DFT results

At the r2SCAN+rVV10 level, a shorted capacitor of wurtzite Al0.86Sc0.14N (0001) between Pt(111) electrodes (8 cation planes thick, ordered alloy with zigzag chains of the rarer cation, fcc Pt strained to fit the film, abrupt single-domain model) (remark: the same calculation in HSE06 missed its lab check) shows a Φ$_{n}$ (P pointing away from the interface) of 2.43 eV, a Schottky barrier for electrons Φ$_{Bn}$ (P toward the contact) of 2.66 eV, a hole injection barrier at the electrode from which the polarization points away of 1.51 eV and a hole barrier Φ$_{h}$ at the interface with positive bound polarization charge of 1.28 eV.
According to TASK on r2SCAN+rVV10 geometries, a shorted capacitor of polar (Pca21) Hf0.5Zr0.5O2 (001) between W(110) electrodes (8 cation planes thick, ordered alloy, bcc W strained to fit the film, abrupt single-domain model, polarization counted from cubic fluorite, with 1/2 O removed and 1/2 N added for each outermost cation at its top interface, polarized away from the top interface) (remark: the same calculation in HSE06 missed its lab check) has a Φ$_{n}$ (P pointing away from the interface) of 2.00 eV, a Schottky barrier for electrons Φ$_{Bn}$ (P toward the contact) of 2.27 eV, a hole injection barrier at the electrode from which the polarization points away of 3.36 eV and a hole barrier Φ$_{h}$ at the interface with positive bound polarization charge of 3.08 eV.
At the HSE06 band edges on the r2SCAN+rVV10 line-up level, a slab of Pca2_1 ZrO$_{2}$(111) in contact on both sides with the Si face of short-circuited NiSi$_{2}$(111) electrodes (6 cation planes in the film, lattice mismatch taken up by straining the CaF2-type NiSi$_{2}$, sharp-interface monodomain model, polarization relative to the cubic fluorite parent) (remark: this method missed its lab check; the electrode is strained by up to 5.6%) shows a Φ$_{n}$ (P pointing away from the interface) of 1.27 eV, a Schottky barrier for electrons Φ$_{Bn}$ (P toward the contact) of 1.67 eV, a hole injection barrier at the electrode from which the polarization points away of 4.27 eV and a hole barrier Φ$_{h}$ at the interface with positive bound polarization charge of 3.87 eV.
At the PBEsol on r2SCAN+rVV10 geometries level, a T-phase (P4mm) BaTiO$_{3}$ (001) layer between two grounded V (001) contacts (monodomain ferroelectric of 17 cation planes with TiO$_{2}$ terminations, bcc vanadium epitaxially strained to it, atomically sharp interfaces) (remark: the same calculation in HSE06 missed its lab check; the electrode is strained by up to 5.9%; carriers spilled into the film in r2SCAN+rVV10, so barriers and fields reflect a pinned band edge, not the interface) shows a Φ$_{n}$ (P pointing away from the interface) of -0.01 eV, a Schottky barrier for electrons Φ$_{Bn}$ (P toward the contact) of -0.22 eV, a hole injection barrier at the electrode from which the polarization points away of 1.82 eV and a hole barrier Φ$_{h}$ at the interface with positive bound polarization charge of 2.03 eV.
At the LDA on r2SCAN+rVV10 geometries level, a parallel-plate capacitor of wurtzite-type Al$_{0.67}$Sc$_{0.33}$N(0001) with both Al(111) plates grounded (8 cation planes thick, ordered alloy with zigzag chains of the rarer cation, fcc Al strained to fit the film, abrupt single-domain model, with 1/3 F added for each outermost cation at its top interface, polarized away from the top interface) (remark: the same calculation in HSE06 missed its lab check; an electrode reconstructed) shows a Φ$_{n}$ (P pointing away from the interface) of 1.30 eV, a Schottky barrier for electrons Φ$_{Bn}$ (P toward the contact) of 0.67 eV, a hole injection barrier at the electrode from which the polarization points away of 1.29 eV and a hole barrier Φ$_{h}$ at the interface with positive bound polarization charge of 1.92 eV.
At the HSE06 band edges on the r2SCAN+rVV10 line-up level, (001)-oriented polar orthorhombic Hf$_{0.5}$Zr$_{0.5}$O$_{2}$ (space group Pca2_1) between short-circuited (110)-oriented molybdenum electrodes (sharp-interface monodomain model, 8 cation planes, ordered alloy supercell, Mo (bcc, Im-3m) strained to the film's in-plane cell, cubic fluorite reference for P) (remark: this method missed its lab check) shows a Φ$_{n}$ (P pointing away from the interface) of 2.05 eV, a Schottky barrier for electrons Φ$_{Bn}$ (P toward the contact) of 1.83 eV, a hole injection barrier at the electrode from which the polarization points away of 3.72 eV and a hole barrier Φ$_{h}$ at the interface with positive bound polarization charge of 3.93 eV.
At the PBEsol on r2SCAN+rVV10 geometries level, a slab of Pca2_1 Hf$_{0.5}$Zr$_{0.5}$O$_{2}$(001) in contact on both sides with the Si face of short-circuited CoSi$_{2}$(001) electrodes (ordered-alloy film of 8 cation layers, fluorite-structure CoSi$_{2}$ strained to the film lattice, monodomain with sharp interfaces, polarization relative to the cubic fluorite phase) (remark: the same calculation in HSE06 missed its lab check; the electrode is strained by up to 5.1%) shows a Φ$_{n}$ (P pointing away from the interface) of 1.32 eV, a Schottky barrier for electrons Φ$_{Bn}$ (P toward the contact) of 1.24 eV, a hole injection barrier at the electrode from which the polarization points away of 2.69 eV and a hole barrier Φ$_{h}$ at the interface with positive bound polarization charge of 2.77 eV.
According to HSE06 band edges on the r2SCAN+rVV10 line-up, a short-circuited MoN(0001)/Hf$_{0.5}$Zr$_{0.5}$O$_{2}$(001)/MoN(0001) capacitor with a polar Pca2_1 film and Mo-terminated electrodes (t$_{FE}$ = 8 cation layers, ordered alloy, MoN (NiAs type) strained to match the FE, single domain, abrupt electrode/FE interfaces, P = 0 for cubic fluorite) (remark: this method missed its lab check; the electrode is strained by up to 8.1%) has a Φ$_{n}$ (P pointing away from the interface) of 1.78 eV, a Schottky barrier for electrons Φ$_{Bn}$ (P toward the contact) of 2.52 eV, a hole injection barrier at the electrode from which the polarization points away of 4.00 eV and a hole barrier Φ$_{h}$ at the interface with positive bound polarization charge of 3.25 eV.
At the RPBE on r2SCAN+rVV10 geometries level, an MFM capacitor of tetragonal (P4mm) KNbO$_{3}$ (001) with its Co-terminated CoAl(001) top and bottom electrodes shorted (abrupt interfaces, CsCl-type CoAl strained to match a single-domain, KO-terminated film of 17 cation planes) (remark: the same calculation in HSE06 missed its lab check; sensitive to spin; carriers spilled into the film in r2SCAN+rVV10, so barriers and fields reflect a pinned band edge, not the interface) shows a Φ$_{n}$ (P pointing away from the interface) of 0.54 eV, a Schottky barrier for electrons Φ$_{Bn}$ (P toward the contact) of -0.14 eV, a hole injection barrier at the electrode from which the polarization points away of 1.10 eV and a hole barrier Φ$_{h}$ at the interface with positive bound polarization charge of 1.78 eV.
At the RPBE on r2SCAN+rVV10 geometries level, (111)-oriented polar orthorhombic Hf$_{0.5}$Zr$_{0.5}$O$_{2}$ (space group Pca2_1) between short-circuited (0001)-oriented ruthenium electrodes (ordered alloy, 6 cation layers thick, Ru (hcp) strained to the film's in-plane lattice, single down-polarized domain, abrupt interfaces, polarization zero at cubic fluorite, top interface enriched by 1/2 H per topmost cation) (remark: the same calculation in HSE06 missed its lab check) shows a Φ$_{n}$ (P pointing away from the interface) of 1.69 eV, a Schottky barrier for electrons Φ$_{Bn}$ (P toward the contact) of 1.81 eV, a hole injection barrier at the electrode from which the polarization points away of 2.43 eV and a hole barrier Φ$_{h}$ at the interface with positive bound polarization charge of 2.31 eV.
According to LDA on r2SCAN+rVV10 geometries, FE Hf$_{0.5}$Zr$_{0.5}$O$_{2}$ (orthorhombic, Pca21, (001) orientation) contacted on both sides by NbN(001) electrodes shorted together (t$_{FE}$ = 8 cation layers, ordered cations, B1-NbN strained to the FE lattice, abrupt monodomain model, P vs. cubic fluorite) (remark: the same calculation in HSE06 missed its lab check; the electrode is strained by up to 6.6%; the film became distorted at an interface) has a Φ$_{n}$ (P pointing away from the interface) of 1.79 eV, a Schottky barrier for electrons Φ$_{Bn}$ (P toward the contact) of 1.06 eV, a hole injection barrier at the electrode from which the polarization points away of 2.19 eV and a hole barrier Φ$_{h}$ at the interface with positive bound polarization charge of 2.92 eV.
At the RPBE on r2SCAN+rVV10 geometries level, a T-phase (P4mm) BaTiO$_{3}$ (001) layer between two grounded Pt (001) contacts (16 cation planes thick, ending in TiO2 below and BaO above, fcc Pt strained to fit the film, abrupt single-domain model, polarized toward the top interface) (remark: the same calculation in HSE06 missed its lab check) shows a Φ$_{n}$ (P pointing away from the interface) of 0.37 eV, a Schottky barrier for electrons Φ$_{Bn}$ (P toward the contact) of 0.90 eV, a hole injection barrier at the electrode from which the polarization points away of 1.55 eV and a hole barrier Φ$_{h}$ at the interface with positive bound polarization charge of 1.02 eV.
According to LDA on r2SCAN+rVV10 geometries, a parallel-plate capacitor of wurtzite-type ZnO(0001) with both Al(111) plates grounded (8 cation planes thick, fcc Al strained to fit the film, single domain) (remark: the same calculation in HSE06 missed its lab check; an electrode reconstructed; an interface reacted; sensitive to the k-mesh; carriers spilled into the film in r2SCAN+rVV10, so barriers and fields reflect a pinned band edge, not the interface) has a Φ$_{n}$ (P pointing away from the interface) of -0.72 eV, a Schottky barrier for electrons Φ$_{Bn}$ (P toward the contact) of -0.70 eV, a hole injection barrier at the electrode from which the polarization points away of 1.47 eV and a hole barrier Φ$_{h}$ at the interface with positive bound polarization charge of 1.45 eV.
At the HSE06 band edges on the r2SCAN+rVV10 line-up level, a T-phase (P4mm) BaTiO$_{3}$ (001) layer between two grounded Cr (001) contacts (16 cation planes thick, ending in TiO2 below and BaO above, bcc Cr strained to fit the film, single domain, polarized away from the top interface, reached by spontaneous reversal from the opposite polarity) (remark: this method missed its lab check; carriers spilled into the film in r2SCAN+rVV10, so barriers and fields reflect a pinned band edge, not the interface) shows a Φ$_{n}$ (P pointing away from the interface) of -0.10 eV, a Schottky barrier for electrons Φ$_{Bn}$ (P toward the contact) of 0.42 eV, a hole injection barrier at the electrode from which the polarization points away of 3.44 eV and a hole barrier Φ$_{h}$ at the interface with positive bound polarization charge of 2.92 eV.
According to RPBE on r2SCAN+rVV10 geometries, (0001)-oriented wurtzite AlN between short-circuited silicon-terminated CoSi$_{2}$(111) electrodes (8-cation-plane slab, CoSi$_{2}$ of the fluorite type strained in plane to fit the ferroelectric, abrupt interfaces, no domain walls) (remark: the same calculation in HSE06 missed its lab check; an electrode reconstructed) has a Φ$_{n}$ (P pointing away from the interface) of 1.62 eV, a Schottky barrier for electrons Φ$_{Bn}$ (P toward the contact) of 2.07 eV, a hole injection barrier at the electrode from which the polarization points away of 2.73 eV and a hole barrier Φ$_{h}$ at the interface with positive bound polarization charge of 2.28 eV.
At the RPBE on r2SCAN+rVV10 geometries level, a shorted capacitor of tetragonal (P4mm) KNbO3 (001) between IrO2-ended SrIrO3(001) electrodes (17 cation planes thick, ending in KO, cubic perovskite SrIrO3 strained to fit the film, abrupt single-domain model) (remark: the same calculation in HSE06 missed its lab check; sensitive to spin; a band edge may be pinned at the Fermi level) shows a Φ$_{n}$ (P pointing away from the interface) of 1.04 eV, a Schottky barrier for electrons Φ$_{Bn}$ (P toward the contact) of 0.18 eV, a hole injection barrier at the electrode from which the polarization points away of 0.60 eV and a hole barrier Φ$_{h}$ at the interface with positive bound polarization charge of 1.45 eV.
At the TASK on r2SCAN+rVV10 geometries level, a T-phase (P4mm) PbTiO$_{3}$ (001) layer between two grounded Pt (001) contacts (17 cation layers, PbO-terminated, -2% biaxial strain, fcc Pt strained to match the film, abrupt interfaces, single domain) (remark: the same calculation in HSE06 missed its lab check) shows a Φ$_{n}$ (P pointing away from the interface) of 1.88 eV, a Schottky barrier for electrons Φ$_{Bn}$ (P toward the contact) of 1.05 eV, a hole injection barrier at the electrode from which the polarization points away of 0.71 eV and a hole barrier Φ$_{h}$ at the interface with positive bound polarization charge of 1.54 eV.
At the r2SCAN+rVV10 level, a short-circuited HfN(111)/ZrO$_{2}$(001)/HfN(111) capacitor with a polar Pca2_1 film and Hf-terminated electrodes (thickness: 8 cation planes, electrodes: HfN (B1) strained to the film, model: abrupt single-domain, P reference: cubic fluorite) (remark: the same calculation in HSE06 missed its lab check; a band edge is near the Fermi level in r2SCAN+rVV10, so carriers may spill into the film) shows a Φ$_{n}$ (P pointing away from the interface) of 0.91 eV, a Schottky barrier for electrons Φ$_{Bn}$ (P toward the contact) of 0.17 eV, a hole injection barrier at the electrode from which the polarization points away of 3.52 eV and a hole barrier Φ$_{h}$ at the interface with positive bound polarization charge of 4.25 eV.
According to spin-polarized r2SCAN+rVV10 on geometries relaxed without spin, a P4mm KNbO$_{3}$(001) ferroelectric capacitor with SrO-terminated SrMoO$_{3}$(001) top and bottom electrodes in short circuit (17 cation planes with NbO$_{2}$ outermost, SrMoO$_{3}$ (Pm-3m perovskite) strained to the film's in-plane cell, sharp-interface monodomain model) (remark: the same calculation in HSE06 missed its lab check; sensitive to the k-mesh; carriers spilled into the film in r2SCAN+rVV10, so barriers and fields reflect a pinned band edge, not the interface; rough, as the potential in the film isn't linear) has a Φ$_{n}$ (P pointing away from the interface) of -0.39 eV, a Schottky barrier for electrons Φ$_{Bn}$ (P toward the contact) of -0.36 eV, a hole injection barrier at the electrode from which the polarization points away of 2.35 eV and a hole barrier Φ$_{h}$ at the interface with positive bound polarization charge of 2.31 eV.
At the PBEsol with a finer k-mesh on r2SCAN+rVV10 geometries level, a parallel-plate capacitor of wurtzite-type AlN(0001) with both V(110) plates grounded (sharp-interface monodomain model, 8 cation planes, V (bcc, Im-3m) strained to the film's in-plane cell) (remark: the same calculation in HSE06 missed its lab check) shows a Φ$_{n}$ (P pointing away from the interface) of 1.44 eV, a Schottky barrier for electrons Φ$_{Bn}$ (P toward the contact) of 2.40 eV, a hole injection barrier at the electrode from which the polarization points away of 2.81 eV and a hole barrier Φ$_{h}$ at the interface with positive bound polarization charge of 1.85 eV.
At the TASK on r2SCAN+rVV10 geometries level, a P4mm PbTiO$_{3}$(001) ferroelectric capacitor with RuO$_{2}$-terminated SrRuO$_{3}$(001) top and bottom electrodes in short circuit (21 cation planes with PbO outermost, SrRuO$_{3}$ (Pm-3m perovskite) strained to the film's in-plane cell, sharp-interface monodomain model) (remark: the same calculation in HSE06 missed its lab check; carriers spilled into the film in r2SCAN+rVV10, so barriers and fields reflect a pinned band edge, not the interface) shows a Φ$_{n}$ (P pointing away from the interface) of 1.65 eV, a Schottky barrier for electrons Φ$_{Bn}$ (P toward the contact) of 0.05 eV, a hole injection barrier at the electrode from which the polarization points away of 0.86 eV and a hole barrier Φ$_{h}$ at the interface with positive bound polarization charge of 2.46 eV.
According to PBEsol on r2SCAN+rVV10 geometries, a shorted capacitor of wurtzite AlN (0001) between Hf-ended HfN(111) electrodes (8 cation planes thick, rock-salt HfN strained to fit the film, abrupt single-domain model) (remark: the same calculation in HSE06 missed its lab check) has a Φ$_{n}$ (P pointing away from the interface) of 0.37 eV, a Schottky barrier for electrons Φ$_{Bn}$ (P toward the contact) of 1.89 eV, a hole injection barrier at the electrode from which the polarization points away of 3.89 eV and a hole barrier Φ$_{h}$ at the interface with positive bound polarization charge of 2.36 eV.
At the spin-polarized r2SCAN+rVV10 on geometries relaxed without spin level, an MFM capacitor of tetragonal (P4mm) KNbO$_{3}$ (001) with its Ru-terminated RuAl(001) top and bottom electrodes shorted (abrupt interfaces, CsCl-type RuAl strained to match a single-domain, KO-terminated film of 17 cation planes) (remark: the same calculation in HSE06 missed its lab check; the electrode is strained by up to 5.8%; sensitive to the k-mesh; carriers spilled into the film in r2SCAN+rVV10, so barriers and fields reflect a pinned band edge, not the interface) shows a Φ$_{n}$ (P pointing away from the interface) of 0.09 eV, a Schottky barrier for electrons Φ$_{Bn}$ (P toward the contact) of -0.33 eV, a hole injection barrier at the electrode from which the polarization points away of 1.89 eV and a hole barrier Φ$_{h}$ at the interface with positive bound polarization charge of 2.31 eV.
According to PBEsol with a finer k-mesh on r2SCAN+rVV10 geometries, a shorted HfO$_{2}$ FeCAP (Pca21 phase, (001) orientation) with CoAl(110) on both sides (8-cation-layer monodomain film, abrupt interfaces, CsCl-type CoAl electrodes strained to match, cubic fluorite as the polarization reference) (remark: the same calculation in HSE06 missed its lab check; the electrode is strained by up to 7.3%) has a Φ$_{n}$ (P pointing away from the interface) of 1.52 eV, a Schottky barrier for electrons Φ$_{Bn}$ (P toward the contact) of 2.35 eV, a hole injection barrier at the electrode from which the polarization points away of 2.94 eV and a hole barrier Φ$_{h}$ at the interface with positive bound polarization charge of 2.11 eV.
According to RPBE on r2SCAN+rVV10 geometries, a parallel-plate capacitor of wurtzite-type Al$_{0.86}$Sc$_{0.14}$N(0001) with both Cu(111) plates grounded (8 cation layers, ordered zigzag chains of the minority cation, mismatch taken up by straining the fcc Cu, abrupt interfaces, no domain walls) (remark: the same calculation in HSE06 missed its lab check) has a Φ$_{n}$ (P pointing away from the interface) of 1.82 eV, a Schottky barrier for electrons Φ$_{Bn}$ (P toward the contact) of 1.73 eV, a hole injection barrier at the electrode from which the polarization points away of 1.66 eV and a hole barrier Φ$_{h}$ at the interface with positive bound polarization charge of 1.75 eV.
According to PBEsol on r2SCAN+rVV10 geometries, a (001)-oriented ferroelectric KNbO$_{3}$ film (P4mm) sandwiched between short-circuited TiN(001) electrodes (17 cation planes thick, ending in NbO2, rock-salt TiN strained to fit the film, abrupt single-domain model) (remark: the same calculation in HSE06 missed its lab check; the electrode is strained by up to 6.0%; sensitive to the k-mesh; carriers spilled into the film in r2SCAN+rVV10, so barriers and fields reflect a pinned band edge, not the interface) has a Φ$_{n}$ (P pointing away from the interface) of -0.38 eV, a Schottky barrier for electrons Φ$_{Bn}$ (P toward the contact) of -0.40 eV, a hole injection barrier at the electrode from which the polarization points away of 1.93 eV and a hole barrier Φ$_{h}$ at the interface with positive bound polarization charge of 1.95 eV.
According to LDA on r2SCAN+rVV10 geometries, a short-circuited TiN(111)/Hf$_{0.5}$Zr$_{0.5}$O$_{2}$(001)/TiN(111) capacitor with a polar Pca2_1 film and Ti-terminated electrodes (8 cation planes thick, ordered alloy, rock-salt TiN strained to fit the film, abrupt single-domain model, polarization counted from cubic fluorite, with 1/6 O removed for each outermost cation at its top interface, polarized toward the top interface) (remark: the same calculation in HSE06 missed its lab check; a band edge is near the Fermi level in r2SCAN+rVV10, so carriers may spill into the film) has a Φ$_{n}$ (P pointing away from the interface) of 0.67 eV, a Schottky barrier for electrons Φ$_{Bn}$ (P toward the contact) of 0.26 eV, a hole injection barrier at the electrode from which the polarization points away of 3.29 eV and a hole barrier Φ$_{h}$ at the interface with positive bound polarization charge of 3.70 eV.
According to PBEsol with a finer k-mesh on r2SCAN+rVV10 geometries, a shorted capacitor of polar (Pca21) ZrO2 (001) between N-ended WN(0001) electrodes (8 cation planes thick, NiAs-type WN strained to fit the film, abrupt single-domain model, polarization counted from cubic fluorite) (remark: the same calculation in HSE06 missed its lab check; the electrode is strained by up to 6.8%; an electrode reconstructed) has a Φ$_{n}$ (P pointing away from the interface) of 1.10 eV, a Schottky barrier for electrons Φ$_{Bn}$ (P toward the contact) of 2.62 eV, a hole injection barrier at the electrode from which the polarization points away of 2.78 eV and a hole barrier Φ$_{h}$ at the interface with positive bound polarization charge of 1.26 eV.
According to spin-polarized r2SCAN+rVV10 on geometries relaxed without spin, a parallel-plate capacitor of wurtzite-type Al$_{0.67}$Sc$_{0.33}$N(0001) with both Pt(111) plates grounded (8 cation planes thick, ordered alloy with zigzag chains of the rarer cation, fcc Pt strained to fit the film, abrupt single-domain model, with Al in place of all the outermost cations at its top interface, polarized toward the top interface) (remark: the same calculation in HSE06 missed its lab check) has a Φ$_{n}$ (P pointing away from the interface) of 1.74 eV, a Schottky barrier for electrons Φ$_{Bn}$ (P toward the contact) of 1.92 eV, a hole injection barrier at the electrode from which the polarization points away of 1.50 eV and a hole barrier Φ$_{h}$ at the interface with positive bound polarization charge of 1.32 eV.
At the PBEsol with a finer k-mesh on r2SCAN+rVV10 geometries level, (0001)-oriented wurtzite GaN between short-circuited nitrogen-terminated TiN(111) electrodes (sharp-interface monodomain model, 8 cation planes, TiN (NaCl prototype, Fm-3m) strained to the film's in-plane cell) (remark: the same calculation in HSE06 missed its lab check; the electrode is strained by up to 6.6%; an electrode reconstructed; sensitive to the k-mesh; in GaN, electron barriers came out too high and hole barriers too low) shows a Φ$_{n}$ (P pointing away from the interface) of 0.78 eV, a Schottky barrier for electrons Φ$_{Bn}$ (P toward the contact) of 0.78 eV, a hole injection barrier at the electrode from which the polarization points away of 1.15 eV and a hole barrier Φ$_{h}$ at the interface with positive bound polarization charge of 1.15 eV.
At the HSE06 band edges on the r2SCAN+rVV10 line-up level, (0001)-oriented wurtzite AlN between short-circuited titanium-terminated TiC(111) electrodes (sharp-interface monodomain model, 8 cation planes, TiC (NaCl prototype, Fm-3m) strained to the film's in-plane cell) (remark: this method missed its lab check) shows a Φ$_{n}$ (P pointing away from the interface) of 2.14 eV, a Schottky barrier for electrons Φ$_{Bn}$ (P toward the contact) of 2.96 eV, a hole injection barrier at the electrode from which the polarization points away of 3.55 eV and a hole barrier Φ$_{h}$ at the interface with positive bound polarization charge of 2.73 eV.
At the r2SCAN+rVV10 level, (0001)-oriented wurtzite Al$_{0.67}$Sc$_{0.33}$N between short-circuited tantalum-terminated TaN(111) electrodes (film thickness 8 cation planes, less abundant cation ordered in zigzag chains, rock-salt-structured TaN strained in-plane to match the film, atomically sharp interfaces, single-domain state) (remark: the same calculation in HSE06 missed its lab check; the electrode is strained by up to 5.4%; a band edge is near the Fermi level in r2SCAN+rVV10, so carriers may spill into the film) shows a Φ$_{n}$ (P pointing away from the interface) of 0.80 eV, a Schottky barrier for electrons Φ$_{Bn}$ (P toward the contact) of 0.07 eV, a hole injection barrier at the electrode from which the polarization points away of 2.27 eV and a hole barrier Φ$_{h}$ at the interface with positive bound polarization charge of 3.00 eV.